First-principles data

According to r²SCAN, a (001) film of LaRuIn4 (about 15 Å thick (on the ordered crystal's own axes), with Sn for the outermost In) has a density of states within about 0.2 eV of the Fermi level of 0.389 states/eV per atom.

At the r²SCAN level, FeMnB2 (Amm2, No. 38) shows a density of states within about 0.2 eV of the Fermi level of 0.354 states/eV per atom, a mean Fermi velocity of 4.354 10⁵ m/s, a spin polarisation near the Fermi level of -17.86 % and a largest spin moment on one atom of 2.563 μB.

At the HSE level, CuSr2Ge2 (C2/m, No. 12) shows a density of states within about 0.2 eV of the Fermi level of 0.390 states/eV per atom.

According to r2SCAN-L, a thin film exposing the (100) face of FeBaSi3 (about 8 Å thick (on the ordered crystal's own axes), with Cu for the outermost Fe) has a density of states within about 0.2 eV of the Fermi level of 0.491 states/eV per atom.

According to vdW-DF-cx, SnInY(11-20) (P3m1, No. 156) (11.4 Å film) has a density of states within about 0.2 eV of the Fermi level of 0.659 states/eV per atom.

At the r²SCAN level, Ni4Pd4Pt(110) (I4/mmm, No. 139) (11.3 Å film) shows a density of states within about 0.2 eV of the Fermi level of 1.040 states/eV per atom, a spin polarisation near the Fermi level of -74.00 % and a largest spin moment on one atom of 0.989 μB.

At the MS0 level, Al2HfSc4(10-11) (R-3m, No. 166) (8.2 Å film) shows a density of states within about 0.2 eV of the Fermi level of 1.334 states/eV per atom.

According to r²SCAN, Zn3Ni2Rh(101) (P4/mmm, No. 123) (5.5 Å film) has a density of states within about 0.2 eV of the Fermi level of 0.628 states/eV per atom.

At the r2SCAN+rVV10 level, alpha-MoB2(11-20) (6.0 Å film) shows a density of states within about 0.2 eV of the Fermi level of 0.511 states/eV per atom.

At the GGA-PBEsol level, Al2Y4O(100) (I4/mmm, No. 139) (6.8 Å film) shows a density of states within about 0.2 eV of the Fermi level of 1.015 states/eV per atom.

At the HSE level, Ga4MgSr (P-6m2, No. 187) shows a density of states within about 0.2 eV of the Fermi level of 0.228 states/eV per atom.

At the r²SCAN level, GaFeSc4(110) (C2/c, No. 15) (12.5 Å film) shows a density of states within about 0.2 eV of the Fermi level of 0.991 states/eV per atom.